When the etch step (*O)2SiF2 + HF(g) → (*O)SiF3 + *OH (HF breaking the Si-O back bond, with a neighbouring group of the surface as the proton's relay; once the site has reacted with 1 HF) on amorphous SiO2 with an OH coverage of 4.1 nm⁻² (at a site where one Si atom starts bonded to F at 1.57, F at 1.57, O at 1.61, O at 1.61 Å, 1.45 nm² cell) is calculated with r2SCAN+rVV10 (remark: one patch of a glass that a learned potential made; one site of one small amorphous model; the surface is metastable, as it has a lower form), the zero-point correction to the activation barrier (from the adsorbed state) is 0.03 eV, the zero-point correction to the transition-state energy (relative to the separated reactants) is 0.10 eV, the zero-point correction to the adsorption energy before reaction is 0.07 eV and the zero-point correction to the reaction energy (from the separated reactants to the product) is 0.10 eV.